Computed values

crystal  symmetry  theory  shear modulus G [GPa]  E [GPa]  A^U
PdTa4S8  P63/mmc, No. 194  DFT-r2SCAN  44.8  113  2.0